Computed values

Q: What does rev-vdW-DF2 give for the reaction Co(iPr-amd)2(g) + 2 SiH4(g) → CoSi2(s) + 2 HiPr-amd(g) + 3 H2(g) (HiPr-amd: N,N'-diisopropylacetamidine, iPr-amd: N,N'-diisopropylacetamidinate) (remark: this method missed its lab check, putting depositions too far uphill)?
A: The ΔEel for the reaction is -3.67 eV, the Gibbs free energy of reaction at 200 °C and 1 bar partial pressure of each gas is -4.82 eV, the Gibbs free energy of reaction at 300 °C and 1 bar partial pressure of each gas is -5.08 eV and the Gibbs free energy of reaction at 400 °C and 1 bar partial pressure of each gas is -5.34 eV.

Q: What does ωB97M-V/SMD//B3LYP-D4 give for the oxidation of the Ge–H bond in the Ge cluster model GeH(GeH₃)₂-H by Br₂ in aqueous solution (single-step oxidation in 1 M etchant, 3 extra water molecules treated explicitly) (remark: this method missed its lab check; rough, as its top isn't a saddle; ωB97M-V's barriers for Ge and SiGe are far above those from measured etch rates)?
A: The ΔG‡(25 °C, largest rise from reactants or any earlier minimum) is 30.9 kJ/mol, the log10 of the Eyring rate constant per bond (s⁻¹) at 25 °C and 1 M etchant is 7.4 and the log10 k_Eyring (second order, per bond, k in L mol⁻¹ s⁻¹, dilute limit, 25 °C) is 7.4.

Task: estimate the CCSD(T)//ωB97X-D3(BJ) result for the gas-phase dissociative ionization e⁻ + LaCl2(OSiMe3) → LaCl2⁺ + OSiMe3 + 2 e⁻ (remark: not checked against measurements).
Answer: reaction threshold energy from thermochemistry at 0 K 11.81 eV

Task: estimate the transition-state theory on r2SCAN+rVV10 result for one triplet O2 molecule in SnO₂ in non-crystalline form (at one cell's bottleneck, in a ring of 5 Sn and 5 O atoms, centred 1.66 Å from the nearest atom of the undisturbed glass, closest contact O to O 2.20 Å) (remark: not checked against measurements; a learned potential made the glass; bonds of the glass change; the search can miss sites where the gas takes an electron or reacts; one of the path's saddles is unconfirmed, so the barrier may be too low; uncertain by an order of magnitude or more; a real film may be far more permeable).
Answer: log10 permeability coefficient (mol m⁻¹ s⁻¹ Pa⁻¹) for that cell at 25 °C, dilute gas -77.1, log10 permeability coefficient (mol m⁻¹ s⁻¹ Pa⁻¹) for that cell at 200 °C, dilute gas -54.4 and log10 permeability coefficient (mol m⁻¹ s⁻¹ Pa⁻¹) for that cell at 400 °C, dilute gas -42.8

Task: estimate the rev-vdW-DF2 result for the band of the C-C stretch of CH3 bonded to C (mixed with the rock of CH3 bonded to C; bend of CH bonded to two C and Ru; the lower in wavenumber of 2 such; one mode per cell) at the reacting site after the step Si-H* + Ru(EtCp)(dmpd) → Si-Ru(EtCp)* + Hdmpd (dmpd = 2,4-dimethylpentadienyl) on H–Si(100)(2×1) with one Si–H bond per dimer atom (lateral cell size 1.2 nm²) (remark: the product may have lower forms).
Answer: d_avg of the bonds involved in the stretching mode 1.527 Å

Q: What does DD-PBE0 on r2SCAN geometries give for an extra Ir atom in amorphous ZrO2 (charge +1, mean over cells) (remark: not checked against measurements; a learned potential made the glass; a saddle is unconfirmed)?
A: The energy barrier to migrate 10 Å from the most stable site is 3.30 eV.

Task: estimate the PBEsol on HSE06 geometries result for substitutional Rh on the Ga site in hexagonal GaN (charge 0, spin 1, about C3v symmetry, nucleus: Rh with 4 N at 1.99 to 2.07 Å, part of the defect and with the most spin).
Answer: ∫(ρ↑ − ρ↓) dV over the atom's Voronoi cell 1.127 electrons

Task: estimate the scalar-relativistic PBE0 result for an isolated pair of neutral Ta and Hg atoms (lowest electronic state found, relative to the separate atoms) (remark: not checked against measurements).
Answer: two-body interaction energy at 0.45 Å separation 7696.8 eV, two-body interaction energy at 0.5 Å separation 5394.9 eV, two-body interaction energy at 0.6 Å separation 2748.0 eV, two-body interaction energy at 0.7 Å separation 1515.9 eV, two-body interaction energy at 0.8 Å separation 874.3 eV and two-body interaction energy at 0.9 Å separation 521.4 eV

Q: What does rev-vdW-DF2 give for In in place of one Al atom in the top plane of the Al/Ru-terminated RuAl(110) surface (remark: this method missed its lab check on pure metals)?
A: The substitution energy E_sub with InH₃ gas minus 3/2 H₂ as the In reservoir and solid Al as the Al reservoir is -1.44 eV and the segregation energy E_seg with respect to the same type of site at a depth of 4.2 Å (negative if this site is favoured) is -1.39 eV.

Q: What does LAK on r2SCAN geometries give for a Ga atom (neighbours O at 1.84, 1.89, 1.91 and 2.24 Å; H at 1.66 Å; nearest metal Ga at 2.98 Å; 1.66 Å from the defect) at an O vacancy holding one H (charge +1; as H on metal; the missing O was bonded to 2 In and 1 Ga; nearest metals Ga at 1.7 Å, In at 2.2 Å, In at 2.3 Å, In at 3.6 Å and In at 3.7 Å) in amorphous In-Ga oxide (In:Ga = 1:1) (remark: such values missed their lab check; a learned potential made the glass)?
A: The gallium-71 quadrupolar coupling C_Q is -16.6 MHz and the asymmetry parameter η of the electric field gradient tensor is 0.74.

Q: What does DFT-r2SCAN give for a Cu interstitial paired with substitutional Sr on the Hf site in monoclinic HfO₂ (most stable geometry for each charge state) (remark: not checked against measurements)?
A: The relaxation volume in charge state +1 with the Fermi level at the valence band maximum is 20.9 Å³, the relaxation volume for q = +1, EF at the CBM is 21.8 Å³, the linear strain dependence of the formation energy under in-plane biaxial tension on (001), defect charge +1, Fermi level pinned at the valence band edge is -391 meV/% and the slope of defect formation energy vs. tensile strain, uniaxial stress along [100], charge +1, Fermi level at the valence band edge is -197 meV/%.

Task: estimate the LAK on r2SCAN geometries result for an In atom (bonded to 6 O; to 5 O without the defect; 3.04 Å from the defect) at an O vacancy with one H 3.1 Å away (charge -1; as H on metal; the missing O was bonded to 4 In; the metals nearest to the vacant site are In at 1.7 Å, In at 1.9 Å, In at 2.2 Å, In at 3.1 Å and In at 3.7 Å) in amorphous oxide with a metal composition of In:Ga:Zn = 10:1:1 (remark: such values missed their lab check, which had only other elements; a learned potential made the glass; it may ionize in a larger cell; metals trap two of the electrons, and in HSE06 such forms are almost never as stable as charge +1).
Answer: ¹¹⁵In NQCC (C_Q) -269 MHz

Task: estimate the PW6B95-D3(BJ)//ωB97X-D3(BJ) result for the gas-phase protolysis WH2Cp2 + HBr → WHCp2Br + H2 (remark: the same calculation in ωB97M-V missed its lab check on activation energies).
Answer: activation enthalpy ΔH‡ at 298 K for the singlet pathway from isolated reactants 82.1 kJ/mol

Task: estimate the dielectric-dependent r2SCAN hybrid on r2SCAN geometries result for interstitial Zn at the Ga core of the Lomer edge dislocation in GaAs (F-43m) (Burgers vector 1/2⟨110⟩, line along ⟨110⟩, glide plane (001), core structure: 5/7 ring, one defect per 16.0 Å of line) (remark: the same calculation in r2SCAN missed its lab check in Si; may be much too strong, as the cell's other dislocations add to the shear; includes the potential of a charged line, which depends on the cell; the crystal between the cell's cores is strongly sheared).
Answer: Eb to the dislocation (q = +2, Eb > 0 attractive) 1.46 eV

Task: estimate the DFT-PBEsol result for bcc Mo Σ3 (111)[11̄0] symmetric tilt grain boundary containing Hf solute (0.69 nm² per solute atom) (remark: the same calculation in r2SCAN missed its lab check).
Answer: impurity segregation energy from substitutional solution in bulk molybdenum, energetically most favourable site (negative if bound) -0.33 eV

Q: What does DFT-PBEsol give for a single Zr adatom at a close-packed step of Au(100) (remark: the same calculation in r2SCAN+rVV10 missed its lab check on metal adatoms; the adatom is metastable, as it's lower once it enters or rearranges the surface)?
A: The adsorption energy at the step foot, relative to the free atom (negative = bound) is -6.807 eV.

Task: estimate the ωB97M-V//ωB97X-D3(BJ) result for the protolytic cleavage of a ligand from NbI₅ by CH₃CH(CH₃)OH yielding Nb(CH₃CH(CH₃)O)I4 and HI in the gas phase (remark: this method missed its lab check on transition metals' reaction enthalpies).
Answer: enthalpy of reaction at 298 K -68.4 kJ/mol, reaction Gibbs energy ΔrG at 100 °C and 1 bar -58.3 kJ/mol, reaction Gibbs energy ΔrG at 200 °C and 1 bar -55.2 kJ/mol, reaction Gibbs energy ΔrG at 300 °C and 1 bar -52.1 kJ/mol and reaction Gibbs energy ΔrG at 400 °C and 1 bar -49.0 kJ/mol

Q: What does RPBE//rev-vdW-DF2 give for the reaction Rh(EtCp)(chd)* → Rh(EtCp)* + chd* on Rh(211) precovered with 1.1 (EtCp) per nm² (1.78 nm² cell, chd: 1,3-cyclohexadiene) (remark: an adsorbate's ring lies on the surface, and has nearly left its metal; DFT didn't follow the whole path; the reactant is unbound in this method, so this means little)?
A: The activation barrier relative to the adsorbed reactant is 0.02 eV.

Q: What does HSE06 on r2SCAN geometries give for an In atom (bonded to 4 O; to 5 O without the defect; 1.98 Å from the defect) at an O vacancy (charge 0; the missing O was bonded to 3 In; nearest metals In at 1.7 Å, In at 2.0 Å, In at 2.3 Å, Ga at 3.0 Å and Ga at 3.5 Å) in amorphous In-Ga-Zn oxide (In:Ga:Zn = 3:2:1) (remark: such values missed their lab check, which had only other elements; a learned potential made the glass; the sign means little, as η is near 1)?
A: The ¹¹⁵In NQCC (C_Q) is -126 MHz.

Q: What does r2SCAN on HSE06 geometries give for Si on C's site next to interstitial C in C (Fd-3m) (charge +1, spin 1/2, about Cs symmetry, nucleus: C with 3 C at 1.52 to 1.53 Å and 1 Si at 1.76 Å, 4.04 Å from the atom with the most spin)?
A: The ∫(ρ↑ − ρ↓) dV over the atom's Voronoi cell is 0.022 electrons.

Task: estimate the DFT-r2SCAN result for a native C interstitial paired with substitutional Cl on the C site in 4H-SiC (at a hexagonal (h) C lattice site, total spin moment 0 μB in the +1 charge state and 1 μB in the 0 charge state, a metastable rather than ground state in the +1 charge state) (remark: it has rearranged away from the named sites; such barriers missed their lab check, and real ones can be far lower).
Answer: activation barrier for capture of an electron at charge +1, Marcus model 0.05 eV, classical barrier for hole capture at charge state 0 (configuration-coordinate diagram) 1.41 eV and non-radiative hole-capture barrier by Marcus theory, starting from charge state 0 0.98 eV

Q: What does DFT-r2SCAN give for a Ga atom (bonded to 4 O; 3.67 Å from the defect) at an O vacancy holding one H (charge +1; as H on metal; the missing O was bonded to 1 Ga and 3 Zn; nearest metals Zn at 1.9 Å, Zn at 1.9 Å, Ga at 2.4 Å, Zn at 3.0 Å and Ga at 3.4 Å) in amorphous In-Ga-Zn oxide (In:Ga:Zn = 1:3:2) (remark: not checked against measurements; a learned potential made the glass; without the cell's charged background, about 0.2 eV higher per unit of positive charge; with the core hole its sign may differ)?
A: The initial-state Ga 1s core-level shift (CLS) from the mean Ga binding energy in the defect-free film is 0.18 eV and the change in the atom's initial-state Ga 1s binding energy on introducing the defect is 0.06 eV.

Task: estimate the rev-vdW-DF2 result for the band of the O-H stretch of hydrogen-bonded OH bonded to Si (mixed with the antisymmetric C-H stretch of CH3 bonded to N; C-H stretch of CH3 bonded to N; the lower in wavenumber of 2 such; one mode per cell) at the reacting site after the step O-H* + Mo(NMe2)4 → O-Mo(NMe2)3* + HNMe2 on low-cristobalite SiO₂(101) (single-silanol coverage: 4.9 nm⁻²) (lateral cell size 1.6 nm²) (remark: the product may have lower forms).
Answer: d_avg of the bonds involved in the stretching mode 1.014 Å

Task: estimate the DFT-PBEsol result for the band of the symmetric N-C stretch of CH3 bonded to N (4 modes per cell) at the reacting site after the step Hf(NMe2)4 → Hf(NMe2)3* + NMe2* on Ru(0001) surface with a (2×2) overlayer of O in hcp hollows at 0.25 ML coverage (lateral cell size 1.0 nm²) (remark: such values missed their lab check in r2SCAN+rVV10; the product may have lower forms).
Answer: intensity-weighted harmonic frequency ΣI_iω_i/ΣI_i 968 1/cm

Task: estimate the r2SCAN ΔSCF on r2SCAN+rVV10 geometries result for a surface Ti atom (bonded to 5 N, and to N of the adsorbate; 0.2 Å above the adsorbate-free surface's top heavy atom) beside the adsorbed product of the step SiH2(NHtBu)2 → SiH2(NHtBu)* + NHtBu* on bare, unpassivated (100) TiN (adsorption density 0.86 nm⁻²) (remark: its lab check passed, but had no case like this; the program warned about the relaxation's electronic state; the product may have lower forms).
Answer: Ti 2p3/2 binding energy shift relative to the substrate peak 0.54 eV, Ti 2p3/2 CLS in the initial-state approximation, relative to the substrate peak 0.55 eV and Ti 2p3/2 XPS shift due to final-state effects, measured from the substrate's own peak -0.01 eV

Task: estimate the DFT-r2SCAN result for TaN (P6̄2m) (ε phase, (112̄0)[0001] shear, other stress components relaxed).
Answer: strain along the plane normal under 19.2% shear 3.0 % and strain along the plane normal under 21% shear 3.5 %

Q: What does DFT-HSE06 give for substitutional Y on the Al site paired with substitutional Li on the Al site in w-AlN (most stable geometry for each charge state) (remark: not checked against measurements)?
A: The relaxation volume in charge state -2 with the Fermi level at the valence band maximum is 15.8 Å³, the relaxation volume for q = -2, EF at the CBM is 1.8 Å³, the linear strain dependence of the formation energy under in-plane biaxial tension on (001), defect charge -2, Fermi level pinned at the valence band edge is -663 meV/%, the lowest slope of formation energy vs. tensile strain among defect orientations, uniaxial stress along [100], charge -2, Fermi level at the valence band maximum is -243 meV/% and the formation energy change per unit tensile strain under [100] uniaxial stress, highest value over orientations, q = -2, EF at the valence band maximum is -231 meV/%.

Q: What does DFT-r2SCAN give for a Zn atom (bonded to 5 O; 3.94 Å from the defect) at an O vacancy (charge 0; the missing O was bonded to 2 Ga and 1 Zn; nearest metals Ga at 1.5 Å, Ga at 1.6 Å, Zn at 2.3 Å, Zn at 3.3 Å and Ga at 3.6 Å) in amorphous Ga-Zn oxide (Ga:Zn = 1:1) (remark: not checked against measurements; a learned potential made the glass; with the core hole its sign may differ)?
A: The initial-state Zn 1s core-level shift (CLS) from the mean Zn binding energy in the defect-free film is 0.34 eV and the change in the atom's initial-state Zn 1s binding energy on introducing the defect is 0.10 eV.

Task: estimate the DFT-PBEsol result for S diffusion along the coincidence interface of Rh(111) with bcc Ta(110) (6:5 surface unit cells, twist angle 19.5°, in-plane strain in Ta of -0.4% and -2.4%) (remark: the same calculation in r2SCAN missed its lab check; an idealized interface).
Answer: substitutional S energy relative to the most stable S site there 0.00 eV

Task: estimate the r2SCAN with HSE06 band edges result for a Si interstitial in rhombohedral LaAlO₃ (R3̄c) (remark: r2SCAN misplaces the host's 4f levels; a lower state may be missing; the host's gap may be too narrow).
Answer: (+2/+1) thermodynamic transition level above the valence band edge 4.13 eV, (+2/+1) thermodynamic transition level below the conduction band edge 1.19 eV, (+1/0) thermodynamic transition level above the valence band edge 4.49 eV and (+1/0) thermodynamic transition level below the conduction band edge 0.83 eV

Task: estimate the DFT-r2SCAN result for Mg segregated to the Ir(111)/Ru(0001) coherent interface (ground-state site, 1 solute atom / 0.77 nm², 1:1 surface-cell match, in-plane rotation 0°, strain in Ru 0.5% and 0.5%) (remark: an idealized interface, with no sites tried inside the Ru).
Answer: shortest Mg-Ir distance from the solute 2.72 Å, Bader partial charge of the Mg impurity atom 1.64 e and V_Voronoi of the Mg solute 14.5 Å³

Q: What does HSE06-D3(BJ) on r2SCAN+rVV10 geometries give for one HCl molecule on free-standing monolayer h-BN with a triangular 16-atom hole (ten B and six N) whose 12 rim atoms are replaced by O (in its physisorption well on the upper side, the relaxed defect's two sides differing and one being called the upper)?
A: The calculated HOMO–LUMO gap at the Γ point in a periodic sheet of 112 atoms is 6.07 eV.